EtSH adsorbed on bare CoSi2(111), ending in a Si-Co-Si trilayer, coverage 0.91 per nm², intact
functional: vdW-DF2
closest bonding distance of adsorbate S to surface Co: 2.39 Å

thiophene adsorbed on bare Co(0001), molecularly adsorbed at 1.19 per nm²
functional: vdW-DF2
remark: at best metastable, as a reacted form is lower in r2SCAN+rVV10
closest bonding distance of adsorbate S to surface Co: 2.35 Å